Computed values

Compound & Symmetry & Method & Hole mass (harmonic mean over directions) [m_e] \\
\hline
ordered ZnSi$_{0.5}$Ge$_{0.5}$P$_{1.5}$Sb$_{0.5}$ & P1, #1 & optPBE-vdW & 0.175 \\